rev-vdW-DF2 predicts that hfac ligand loss on Rh(111) (AlH2(hfac)* → AlH2* + hfac*) (hfac: hexafluoroacetylacetonate) (remark: this method missed its lab check; only an estimate, as no saddle converged) has an activation barrier from the adsorbed reactant of 1.11 eV and an energy of the transition state relative to the gas-phase reactant of -1.97 eV.
RPBE//rev-vdW-DF2 predicts that Al(CH3CH(CH2)CH3)3F* → Al(CH3CH(CH2)CH3)2F* + CH3CH(CH2)CH3* on the Al-terminated Al3Ta(110) surface (remark: the barrier may be too low, as DFT didn't follow the whole path) has an activation barrier from the adsorbed reactant of 0.57 eV.
RPBE//rev-vdW-DF2 gives the reaction CH2C(CH)CH2O* → CH2C(C)CH2O* + H* on Ru(10-15) an activation barrier from the adsorbed reactant of 0.07 eV.
RPBE//rev-vdW-DF2 gives the reaction NHN* → N2* + H* on Mo(111) an activation barrier from the adsorbed reactant of 0.59 eV.
RPBE//rev-vdW-DF2 predicts that CCCC* dissociation to 2 C2* on the Ni/Si termination of NiSi(111) (remark: the saddle has no imaginary mode on a rigid slab) has an activation barrier from the adsorbed reactant of 1.56 eV.
r2SCAN+rVV10//rev-vdW-DF2 predicts that the reaction AlH2(CH2CHCH2)* → AlH(CH2CHCH2)* + H* on Al/Co-terminated CoAl(110) (remark: the same calculation in rev-vdW-DF2 missed its lab check; the slab's lower magnetic state isn't used) has an activation barrier from the adsorbed reactant of 0.02 eV and an energy of the transition state relative to the gas-phase reactant of -4.02 eV.
rev-vdW-DF2 predicts that the dissociation of adsorbed CH3NH into adsorbed CH3N and H on Co(0001) (remark: this method missed its lab check) has an activation barrier from the adsorbed reactant of 0.53 eV.
optB88-vdW//rev-vdW-DF2 gives the dissociation of adsorbed Rh(C2H5)(PF3)2 into adsorbed Rh(C2H4)(PF3)2 and H on the Al/Rh-terminated RhAl(110) surface (remark: the same calculation in rev-vdW-DF2 missed its lab check) an activation barrier from the adsorbed reactant of 0.86 eV.
RPBE//rev-vdW-DF2 gives H transfer from adsorbed cyclo[CH2CHCHCHCH2CHCHCH] to the Si-terminated PtSi(011) surface (indexed with b < a < c) to form adsorbed cyclo[CH2CHCHCHCHCHCHCH] an activation barrier from the adsorbed reactant of 0.74 eV.
r2SCAN+rVV10//rev-vdW-DF2 gives scission of surface-bound Al(C2H5)I2 into surface-bound AlI2 and C2H5 on the Al termination of θ-CuAl2(001) (remark: the same calculation in rev-vdW-DF2 missed its lab check) an activation barrier from the adsorbed reactant of 0.54 eV and an energy of the transition state relative to the gas-phase reactant of -1.42 eV.
optB88-vdW//rev-vdW-DF2 predicts that *SiCl3N(C(CH3)(NCH3))(CH3) dissociation to *Me-amd + *SiCl3 on the Si termination of RhSi(011) (MnP-type cell with b < a < c) (Me-amd: N,N'-dimethylacetamidinate) (remark: the same calculation in rev-vdW-DF2 missed its lab check; a lower, chelated state may have been missed; a lower path, on which other bonds change too, may exist; only an estimate, as no saddle converged) has an activation barrier from the adsorbed reactant of 1.44 eV.
rev-vdW-DF2 predicts that the reaction Ta(HN(CH3)2)(NH2)* → Ta(NH2)* + HN(CH3)2* on N-terminated ε-TaN(10-11) (remark: this method missed its lab check; the barrier may be too low, as DFT didn't follow the whole path) has an activation barrier from the adsorbed reactant of 1.11 eV.
RPBE//rev-vdW-DF2 predicts that the reaction CH2CHCH* → CHCHCH* + H* on Ni-terminated δ-Ni2Si(100) (axes b < a < c) has an activation barrier from the adsorbed reactant of 0.66 eV.
r2SCAN+rVV10//rev-vdW-DF2 predicts that CCCC* → CCC* + C* on Si-terminated tetragonal MoSi2(112) (remark: the same calculation in rev-vdW-DF2 missed its lab check) has an activation barrier from the adsorbed reactant of 1.77 eV.
optB88-vdW//rev-vdW-DF2 gives the surface reaction TiNI3(ads) → TiI3(ads) + N(ads) on TiN(100) with mixed N/Ti termination (remark: the same calculation in rev-vdW-DF2 missed its lab check) an activation barrier from the adsorbed reactant of 3.09 eV.
r2SCAN+rVV10//rev-vdW-DF2 gives the dissociation of adsorbed CH3N(CH)CH2CN(CH3)CH3 into adsorbed CH3N(C)CH2CN(CH3)CH3 and H on Ni(111) (remark: the same calculation in rev-vdW-DF2 missed its lab check) an activation barrier from the adsorbed reactant of 0.39 eV.
RPBE//rev-vdW-DF2 gives the dissociation of adsorbed CH3NCH2 into adsorbed CH2NCH2 and H on Mo/N-terminated β-Mo2N(001) an activation barrier from the adsorbed reactant of 0.77 eV and an energy of the transition state relative to the gas-phase reactant of -0.51 eV.
optB88-vdW//rev-vdW-DF2 predicts that the reaction iPr-dad* → CH3CH(CH3)NCHCNCH(CH3)CH3* + H* on Si-terminated CoSi2(111) (iPr-dad: 1,4-diisopropyl-1,4-diazabutadiene) (remark: the same calculation in rev-vdW-DF2 missed its lab check; the barrier may be too low, as DFT didn't follow the whole path) has an activation barrier from the adsorbed reactant of 0.62 eV and an energy of the transition state relative to the gas-phase reactant of -1.93 eV.
optB88-vdW//rev-vdW-DF2 predicts that the elementary step CHCHCH* + * → CHCHC* + H* on C54-TiSi2(111) with Si termination (remark: the same calculation in rev-vdW-DF2 missed its lab check) has an activation barrier from the adsorbed reactant of 1.49 eV.
optB88-vdW//rev-vdW-DF2 gives surface decomposition of WO2F2* to WOF2* + O* on the Si termination of tetragonal-phase WSi2(112) (remark: the same calculation in rev-vdW-DF2 missed its lab check) an activation barrier from the adsorbed reactant of 1.17 eV and an energy of the transition state relative to the gas-phase reactant of -1.88 eV.
r2SCAN+rVV10//rev-vdW-DF2 gives cyclo[C(CH2CH3)(SiH3)CHCHCHCH]* → EtCp* + SiH3* on Si-terminated NiSi2(111) (remark: the same calculation in rev-vdW-DF2 missed its lab check) an activation barrier from the adsorbed reactant of 0.84 eV and an energy of the transition state relative to the gas-phase reactant of -0.13 eV.
r2SCAN+rVV10//rev-vdW-DF2 gives Al(CH3CH(CH2)CH3)F* → Al(CH3CH(CH2)CH3)* + F* on Al-terminated RuAl(100) (remark: the same calculation in rev-vdW-DF2 missed its lab check) an activation barrier from the adsorbed reactant of 1.11 eV.
r2SCAN+rVV10//rev-vdW-DF2 predicts that cleavage of hydrogen from surface-bound SiHCH3, with SiCH3 and H both staying adsorbed, on NbSi2(10-12) terminated by silicon (remark: the same calculation in rev-vdW-DF2 missed its lab check) has an activation barrier from the adsorbed reactant of 0.03 eV.
r2SCAN+rVV10//rev-vdW-DF2 gives AlH(CH3)2* → Al(CH3)2* + H* on Al/Ni-terminated NiAl(110) with 8.5 preadsorbed CO per nm² (supercell area of 0.94 nm²) (remark: the same calculation in rev-vdW-DF2 missed its lab check on clean surfaces' barriers) an activation barrier from the adsorbed reactant of 0.22 eV.